We ran DFT-r2SCAN on BaCa₂I₄Br₂ (No. 5) and found that its calculated E_gap is 4.47 eV.
Experimentally, unstrained GaN (P63mc) has a static permittivity of 9 (300 K). When hexagonal GaN (+2% biaxial strain in the (10-10) plane) is calculated with GAM, the static ε_r is 12.2.